Computed values

According to r2SCAN, RaAgO2 [No. 123] has an electrons per atom (filled shells, Ag 4d) of 9.4, a band centre from the Fermi level (filled shells, Ag 4d) of -4.08 eV, an electrons per atom (filled shells, O 2p) of 5.2 and a band centre from the Fermi level (filled shells, O 2p) of -2.09 eV. At the r²SCAN+rVV10 level, NaAuBr4 [No. 14] shows an electrons per atom (filled shells, Au 5d) of 9.2, a band centre from the valence band top (filled shells, Au 5d) of -3.65 eV, an electrons per atom (filled shells, Br 4p) of 5.4 and a band centre from the valence band top (filled shells, Br 4p) of -1.51 eV. According to r²SCAN+U, LiNpO2(AsO4) [No. 2] has an electrons per atom (filled shells, Np 6d) of 1.6, a band centre from the valence band top (filled shells, Np 6d) of -3.37 eV, an electrons per atom (filled shells, Np 5f) of 3.7, a band centre from the valence band top (filled shells, Np 5f) of -1.40 eV, an electrons per atom (filled shells, As 4s) of 0.5 and a band centre from the valence band top (filled shells, As 4s) of -8.25 eV. According to r²SCAN+rVV10, Cs2ZnTiSe4 [No. 70] has an electrons per atom (filled shells, Cs 5p) of 6.0, a band centre from the valence band top (filled shells, Cs 5p) of -7.77 eV, an electrons per atom (filled shells, Zn 3d) of 10, a band centre from the valence band top (filled shells, Zn 3d) of -6.24 eV, an electrons per atom (filled shells, Ti 3d) of 2.8 and a band centre from the valence band top (filled shells, Ti 3d) of -1.67 eV. According to r²SCAN+U, MnAm(SeO3)2Cl [No. 2] has an electrons per atom (filled shells, Mn 3d) of 5.1, a band centre from the valence band top (filled shells, Mn 3d) of -3.01 eV, an electrons per atom (filled shells, Am 6d) of 1.1, a band centre from the valence band top (filled shells, Am 6d) of -4.55 eV, an electrons per atom (filled shells, Am 5f) of 6.2 and a band centre from the valence band top (filled shells, Am 5f) of -0.56 eV. According to r2SCAN, Fr2CdSn [No. 63] has an electrons per atom (filled shells, Cd 4d) of 10, a band centre from the valence band top (filled shells, Cd 4d) of -8.89 eV, an electrons per atom (filled shells, Sn 5s) of 1.8, a band centre from the valence band top (filled shells, Sn 5s) of -6.30 eV, an electrons per atom (filled shells, Sn 5p) of 3.9 and a band centre from the valence band top (filled shells, Sn 5p) of -1.03 eV. According to r²SCAN+U, MnTeO3 [No. 62] has an electrons per atom (filled shells, Mn 3d) of 5.2, a band centre from the valence band top (filled shells, Mn 3d) of -2.49 eV, an electrons per atom (filled shells, Te 5s) of 1.4, a band centre from the valence band top (filled shells, Te 5s) of -8.54 eV, an electrons per atom (filled shells, Te 5p) of 1.9 and a band centre from the valence band top (filled shells, Te 5p) of -4.99 eV. At the r2SCAN level, La3Cu2In9 [No. 71] shows an electrons per atom (filled shells, In 5s) of 1.1, a band centre from the Fermi level (filled shells, In 5s) of -5.92 eV, an electrons per atom (filled shells, In 5p) of 2.1 and a band centre from the Fermi level (filled shells, In 5p) of -2.94 eV. At the r²SCAN+rVV10 level, Rb2AgPS4 [No. 2] shows an electrons per atom (filled shells, Rb 4p) of 6.0, a band centre from the valence band top (filled shells, Rb 4p) of -10.45 eV, an electrons per atom (filled shells, Ag 4d) of 9.8, a band centre from the valence band top (filled shells, Ag 4d) of -2.93 eV, an electrons per atom (filled shells, P 3p) of 2.8 and an electrons per atom (filled shells, S 3p) of 4.8. According to r²SCAN+rVV10, C10H10N2 [P21] has an electrons per atom (filled shells, C 2p) of 2.8, a band centre from the valence band top (filled shells, C 2p) of -5.50 eV, an electrons per atom (filled shells, H 1s) of 0.7, a band centre from the valence band top (filled shells, H 1s) of -6.02 eV, an electrons per atom (filled shells, N 2p) of 3.4 and a band centre from the valence band top (filled shells, N 2p) of -4.33 eV. At the r2SCAN level, La3RuGa3Ge2 [No. 189] shows an electrons per atom (filled shells, Ge 4p) of 2.8 and a band centre from the Fermi level (filled shells, Ge 4p) of -2.06 eV. At the r2SCAN level, Y3CoIn3Si2 [No. 189] shows an electrons per atom (filled shells, Y 4d) of 2.2, a band centre from the Fermi level (filled shells, Y 4d) of -2.53 eV, an electrons per atom (filled shells, Co 3d) of 7.9, a band centre from the Fermi level (filled shells, Co 3d) of -1.73 eV, an electrons per atom (filled shells, In 5s) of 1.0 and a band centre from the Fermi level (filled shells, In 5s) of -6.45 eV. At the r²SCAN+U level, cubic Cr3B7O13Br boracite shows an electrons per atom (filled shells, Br 4p) of 5.6 and a band centre from the valence band top (filled shells, Br 4p) of -2.98 eV. According to r2SCAN, Au7Zn2Ga [No. 15] has an electrons per atom (filled shells, Ga 4p) of 2.7 and a band centre from the Fermi level (filled shells, Ga 4p) of -4.29 eV. According to r2SCAN, Sr2Au2Ga3 [No. 12] has an electrons per atom (filled shells, Au 5d) of 9.7, a band centre from the Fermi level (filled shells, Au 5d) of -4.92 eV, an electrons per atom (filled shells, Ga 4s) of 1.3, a band centre from the Fermi level (filled shells, Ga 4s) of -6.51 eV, an electrons per atom (filled shells, Ga 4p) of 2.6 and a band centre from the Fermi level (filled shells, Ga 4p) of -2.84 eV. At the r²SCAN+rVV10 level, C20H10N4O2 [No. 2] shows an electrons per atom (filled shells, N 2p) of 3.4 and a band centre from the valence band top (filled shells, N 2p) of -4.65 eV.